According to r²SCAN+rVV10, the reaction O-Ti(NMe2)3* → O-Ti(NMe2)(NMeCH2)* + HNMe2 (hydrogen transfer between ligands; following O-H* + Ti(NMe2)4 → O-Ti(NMe2)3* + HNMe2; the grafted Ti is bonded to one O of the surface) on OH-terminated anatase TiO2(001) with 4.7 terminal OH groups per nm² (1.28 nm² supercell) (remark: the starting surface has a lower form) has a TS distance between the H and N atoms that become bonded of 1.27 Å, a TS distance between the Ti and C atoms that become bonded of 2.22 Å, a TS bond length of the C–H bond that is cleaved of 1.55 Å, a TS bond length of the Ti–N bond that is cleaved of 2.08 Å and a lower bound on the imaginary vibrational wavenumber of the transition state of 1298 1/cm.